First-principles data

We ran r2SCAN on a Si dangling bond (three C back bonds) near the interface of SiO2 with the polar faces of 4H-SiC (0.8 Å into the 4H-SiC from interface 1, the Si face, (0001), of 4H-SiC against SiO2, total charge 0, reaction: Si• + HCl → Si-Cl + H) (remark: one path at one site in one model; the released atom ends up bonded, not free; the reactants have a lower arrangement; not checked against measurements) and found that its forward barrier height is 1.36 eV and its reaction energy is -1.07 eV.
We ran transition-state theory on r²SCAN+rVV10 on the reaction C5HF6O2* + H2O → Hhfac + OH* at a full inhibitor layer of hexafluoroacetylacetone (enol) (bound by Hhfac → C5HO2F6* + ½ H2; 2.0 per nm²) on pristine W(110) (1.48 nm² periodic slab, gas held at 10 Pa) (remark: this method missed its lab check on layers' densities and losses) and found that its log10 k_des (k_des in s⁻¹) for the gaseous product at 250 °C is -15.1 and its log10 of the reactive sticking coefficient at 250 °C is -26.2.
When HfSi (hafnium monosilicide) [No. 62] (at stoichiometry) is calculated with RPBE + transition-state theory with r²SCAN vibrations (remark: the same calculation in r2SCAN missed its lab check on diffusion in compounds; a lower path may exist), the E_a of Si net-transport diffusivity (not tracer) at 300 °C, ∥ c is 5.26 eV, the log10 of the mass-transport (non-tracer) diffusion coefficient of Si along the c axis in cm²/s at 100 °C is -71.0, the log10 of the mass-transport (non-tracer) diffusion coefficient of Si along the c axis in cm²/s at 300 °C is -46.2 and the log10 of the mass-transport (non-tracer) diffusion coefficient of Si along the c axis in cm²/s at 400 °C is -39.3.
We ran LDA on HfO2 (polar orthorhombic Pca2₁) doped with Ca on 6.25% of the cation sublattice and charge-balanced by vacancies on 3.12% of O sites (σ = 0, one Hf30Ca2O62 SQS supercell, coherent polarization reversal with polar/spacer layer exchange) (remark: not checked against measurements; the band's highest image may be no saddle) and found that its polarization reversal barrier is 63.5 meV per formula unit.
When an In atom (with a share of the trapped electrons; neighbours O at 2.09, 2.18, 2.24 and 2.26 Å; nearest metal Zn at 2.82 Å; 4.88 Å from the defect) at interstitial H (charge -1; as a hydroxyl; nearest metals Ga at 2.4 Å, Ga at 2.5 Å, Zn at 2.5 Å, Ga at 2.8 Å and In at 2.8 Å) in amorphous phase of InGaZnO4 (3 K/ps quench) is calculated with LAK on r²SCAN geometries (remark: such values missed their lab check, which had only other elements; a learned potential made the glass; the structure isn't a minimum in HSE06; metals trap two of the electrons, and in HSE06 such forms are almost never as stable as charge +1; includes a lasting rearrangement of the glass), the C_Q(¹¹⁵In) is 147 MHz and the EFG asymmetry parameter η is 0.81.
We ran HSE06 on r²SCAN+rVV10 geometries on HfO2 (polar orthorhombic, Pca2_1) co-doped with Gd on 6.25% and Si on 3.12% of cation sites, with charge-compensating vacancies on 1.56% of the O sublattice (unstressed, disorder represented by a single Hf29Gd2SiO63 quasirandom cell) (remark: not checked against measurements; 4f levels left out) and found that its calculated band gap E_g (counting any defect levels) is 5.61 eV.
We ran PBE0-D3(BJ)/SMD//B3LYP-D4 on the aqueous cleavage of the Sb-O bond of Sb(OH)2-OSb(OH)2 (a cluster model of the native oxide of a III-V compound of Sb) by water (3 additional explicit water molecules, pure water, associative mechanism) (remark: this method missed its lab check; no saddle was found, so a constrained structure stands in for it) and found that its Gibbs free energy of the fourth transition state (Sb-O bond cleavage) relative to the separated reactants at 25 °C is 20.4 kJ mol⁻¹.
When a Cl atom (bonded to Al, and to Rh of the surface) of intact adsorbed AlMe2Cl on bare Rh(111) surface (coverage 1.01 × 10¹⁴ cm⁻²) is calculated with PBEsol ΔSCF on r²SCAN+rVV10 geometries (remark: its lab check passed, but had no case like this; partly dissociated, with a bond stretched by over 18%; at best metastable, as a reacted form is lower), the E_B(Cl 2p3/2) (E_F = 0, calibrated to one experimental line) is 198.52 eV.
When vacancy-mediated Ag diffusion in Mo (molybdenum) [No. 229] (on the Mo sublattice, in a pair with one Mo vacancy) is calculated with PBEsol on r²SCAN geometries (remark: not checked against measurements), the migration barrier in all three dimensions is 1.25 eV, the highest transition-state energy among the impurity hops, referenced to the ground-state impurity–vacancy complex is 0.54 eV and the binding energy of the solute–vacancy pair (positive values mean binding) is 0.50 eV.
When the Ge PKA in ordered Si0.5Ge0.5 [No. 216] (coordination 4 Si, 144-atom box, 0 K, recoil angle ≈3° to [111] and 68° to a PKA-to-neighbor bond vector, impact parameter b = 2.1 Å for Si 4.1 Å ahead) is calculated with r²SCAN molecular dynamics, the greatest distance of the primary recoil atom from its original site for an initial kinetic energy of 6.91 eV is 2.23 Å, the greatest distance of the primary recoil atom from its original site for an initial kinetic energy of 8.29 eV is 2.59 Å, the greatest distance of the primary recoil atom from its original site for an initial kinetic energy of 9.95 eV is 3.13 Å, the greatest distance of the primary recoil atom from its original site for an initial kinetic energy of 11.9 eV is 5.22 Å, the greatest distance of the primary recoil atom from its original site for an initial kinetic energy of 13.1 eV is 5.35 Å and the greatest distance of the primary recoil atom from its original site for an initial kinetic energy of 14.3 eV is 5.50 Å.
When *Si2H6 + *Cl → *SiH3SiH2 + *HCl on the mixed Co/Si-terminated CoSi(100) surface is calculated with optB88-vdW//rev-vdW-DF2 (remark: the same calculation in rev-vdW-DF2 missed its lab check), the E_a relative to separately adsorbed reactants is 0.83 eV.
When one triplet O2 molecule in hydrogenated amorphous silicon carbon nitride (SiCN:H) with 39 at.% H (model composition Si36N22C28H54) is calculated with rev-vdW-DF2 on r²SCAN+rVV10 geometries (remark: not checked against measurements; the glass is a bond-switching model; the search can miss sites where the gas takes an electron or reacts), the median over 5 cells of the minimum solution energy (relative to the free gas, negative if bound) is -0.25 eV.
When Zr-site Al in monoclinic zirconia [No. 14] (charge 0, spin 1/2, about C1 symmetry, nucleus: O with 3 Zr at 2.05 to 2.20 Å, 2.77 Å from the atom with the most spin) is calculated with DD-PBE0 on HSE06 geometries (remark: a lower, rearranged state exists; the sign means little, as η is near 1), the ¹⁷O quadrupolar coupling constant C_Q is 1.04 MHz.
We ran r2SCAN on an O vacancy holding one H in amorphous In-Zn oxide (In:Zn = 5:1) (site mean) (remark: a learned potential made the glass; not checked against measurements; in r2SCAN it would probably ionise first at some sites) and found that its minimum barrier for a single hop converting M–H to hydroxyl, q = +1 is 1.09 eV.
When an O atom (bonded to C, and to Ir of the surface) of intact adsorbed hexafluoroacetylacetone (enol) on (111) surface of iridium with 25% of its fcc hollows occupied by oxygen in a 2×2 superstructure (coverage 0.98 × 10¹⁴ cm⁻²) is calculated with r²SCAN on r²SCAN+rVV10 geometries (remark: a bond of the surface opens), the initial-state Bader charge of O (no core hole) is -1.09 e, the Bader atomic charge q(O) in the core-hole final state, hole charge counted is -0.72 e and the Bader electrons gained by the adsorbate upon core-hole creation (overestimates the charge transfer) is 0.81.
When the reactant complex of the gas-phase protolysis Cu(iPr-amd) + HCOOH → Cu(HCOO) + HiPr-amd (singlet; HiPr-amd: N,N'-diisopropylacetamidine, iPr-amd: N,N'-diisopropylacetamidinate) is calculated with ωB97M-V//ωB97X-D3(BJ) (remark: not checked against measurements), the enthalpy change from the free reactants at 298 K is -70.3 kJ mol⁻¹.
We ran ωB97M-V/SMD//B3LYP-D4 with no outer waters on the reaction [Cu(H2O)6]²⁺ + CH3O3S⁻ ⇌ [Cu(CH3O3S)(H2O)5]⁺ + H2O in aqueous solution (ligand, in any protonation state: methanesulfonate) (remark: this method missed its lab check; the method's mean absolute error on like measurements is 8.1 log units) and found that its binding constant expressed as log10 K at 25 °C is 2.7 and its standard molar Gibbs energy of reaction at 25 °C is -15.5 kJ mol⁻¹.
We ran HSE06 on a gallium–phosphorus divacancy (V_Ga–V_P) in zinc blende gallium phosphide (charge -3, spin 1/2, about Cs symmetry, nucleus: P with 4 Ga at 2.36 to 2.37 Å, 6.03 Å from the atom with the most spin, mean of 2 alike) and found that its Voronoi spin population of the atom is 0.016 electrons, its s contribution to the site's PAW-sphere spin magnetisation is 0.003 electrons and its site-projected net spin of p character (PAW sphere) is 0.007 electrons.
When B on Si's site next to a vacancy of Si in diamond cubic Si [Fd-3m] (charge 0, spin 1/2, about Cs symmetry) is calculated with PBEsol on HSE06 geometries, the sum of B atomic spin populations is 0.02 electrons and the sum of Si atomic spin populations is 0.98 electrons.
We ran HSE06 on r²SCAN geometries on an H atom (neighbours Ga at 1.69 Å (which has 3 O), Zn at 1.71 Å (3 O); nearest O at 2.73 and 2.81 Å) at an O vacancy holding one H (charge 0; as H on metal; the missing O was bonded to 2 Ga and 1 Zn; nearest metals Zn at 1.6 Å, Ga at 1.8 Å, Zn at 3.0 Å, Ga at 3.0 Å and Zn at 3.4 Å) in amorphous gallium-zinc oxide (1:2 Ga:Zn) (remark: not checked against measurements; a learned potential made the glass; this form is never the stable one in HSE06) and found that its isotropic part of the ¹H hyperfine tensor is 1.7 MHz, its principal value of A(¹H) with the smallest magnitude is 0.8 MHz, its principal value of A(¹H) with the second-largest magnitude is 1.2 MHz and its largest-magnitude principal value of the ¹H hyperfine tensor is 3.1 MHz.
When the transition state of the gas-phase protolysis Ni(CH2CHCH2)Cp + HI → NiCpI + CH3CHCH2 (on the triplet potential energy surface) is calculated with ωB97X-D3(BJ), the imaginary frequency magnitude is 172 cm-1, the net Hirshfeld charge on the first reactant moiety is -0.10 e and the total spin population on the atoms of the first reactant is 1.97.
We ran HSE06 on interstitial F next to interstitial H in alpha-quartz SiO2 [P3221] (net spin 1 μB at charge +1 and 0 μB at charge 0, in a metastable form at charge 0) and found that its configuration coordinate displacement ΔQ for the +1/0 transition is 2.34 amu^½ Å and its maximum atomic displacement between charge states +1 and 0 is 0.22 Å.
When gaseous SiEtF (name: ethylfluorosilicon) is calculated with binary-encounter-Bethe (BEB) theory on Hartree-Fock orbitals with an ωB97M-V threshold (remark: not checked against measurements), the total electron-impact ionization cross section Q_ion(10 eV) is 0.271 Å², the total electron-impact ionization cross section Q_ion(12 eV) is 0.721 Å², the total electron-impact ionization cross section Q_ion(15 eV) is 1.51 Å², the total electron-impact ionization cross section Q_ion(20 eV) is 3.41 Å², the total electron-impact ionization cross section Q_ion(30 eV) is 6.43 Å² and the total electron-impact ionization cross section Q_ion(50 eV) is 8.92 Å².
We ran optB88-vdW//rev-vdW-DF2 on the reaction SiCH3* → CH3* + Si* on Ru/Si-terminated CsCl-type RuSi(110) (remark: not checked against measurements) and found that its ΔE of reaction with adsorbates at infinite separation is 0.97 eV.
We ran r2SCAN on a vacancy of Si in Si2N2O [Cmc21] (net spin 0 μB at charge -2 and 1 μB at charge -3, in a metastable form at charge -3) (remark: a lower electronic state was found; such values missed their lab check) and found that its energy released on relaxing charge state -2 from the equilibrium geometry of charge state -3 to its own is 1.75 eV and its energy released on relaxing charge state -3 from the equilibrium geometry of charge state -2 to its own is 3.48 eV.
We ran rev-vdW-DF2 on A15 Mo3Al and found that its formation enthalpy at 298 K including harmonic vibrational contributions is -0.229 eV atom⁻¹.
When a rutile cell of 8 TiO2 formula units in which zirconium replaces 1 of the titanium atoms ((110) film at -2% biaxial strain, space group Imm2, the ideal rutile cell's axes a ≤ b, single domain at 0 K and fixed strain) is calculated with LDA (remark: the same calculation in r2SCAN+rVV10 missed its lab check; for one orientation of the dopants; the field probably drives it into or near another form; the cell is polar, so this may be a frozen ferroelectric's response; r2SCAN+rVV10 missed a lab check of how strain shifts anatase's soft mode; undoped rutile TiO2 comes out much too soft), the induced OOP polarization at 1 MV/cm (dielectrically softer sense) is 20.36 μC/cm2 and the capacitive energy density at 1 MV/cm (E ⊥ film plane, softer bias direction) is 14.40 J/cm³.
When an O atom (bonded to 2 Hf at 2.15 to 2.26 Å and 3 W at 2.20 to 2.58 Å; 1.6 Å into the amorphous HfO2 from the electrode's outer plane) in a stack of W(110)/a-HfO2/W(110) is calculated with LAK ΔSCF on r²SCAN geometries (remark: atoms' shifts narrowly missed their lab check; one small model of the interface; the stack has a lower, rebuilt form; the oxide's binding energies are probably too high), the E_B(O 1s) relative to E_F, calibrated to one measured peak is 531.20 eV.
When gaseous ReO2F2 (name: difluorodioxorhenium) is calculated with binary-encounter-Bethe (BEB) theory on Hartree-Fock orbitals with an ωB97M-V threshold (remark: not checked against measurements; its ionization threshold is unsure; Hartree-Fock's electronic state may differ from DFT's), the peak electron-impact total ionization cross section (TICS) is 7.71 Å² and the electron impact energy at maximum σ_ion is 113 eV.
When the Mg-H pair (Mg on Cu's site and interstitial H) in Cu [Fm-3m] (108-site supercell, 2.02 Å apart, sharing 4 host neighbours, H beside 5 Cu) is calculated with r2SCAN, the d_min(H-Cu) is 1.72 Å.
We ran a collision-limit estimate on r²SCAN-D4//PBE0-D3(BJ) on the gas-phase reaction Si(NHMe)(OMe)3 → Si(OMe)3 + NHMe (remark: not checked against measurements) and found that its maximum possible log10 k∞ at 200 °C, k∞ in s⁻¹ is -26.7, its maximum possible log10 k∞ at 300 °C, k∞ in s⁻¹ is -18.7 and its maximum possible log10 k∞ at 400 °C, k∞ in s⁻¹ is -13.0.
When the C-on-Ge substitutional defect at the (0001)-plane I3 (T2) SF in Ge (germanium) [No. 194] (defect charge of 0) is calculated with PBEsol on rescaled r²SCAN geometries (VASP) (remark: not checked against measurements), the ΔE_seg (site adjacent to the fault plane, nearest position, negative = segregation favored) is 0.008 eV and the ΔE_seg (most favorable site near the fault, negative = segregation favored) is -0.033 eV.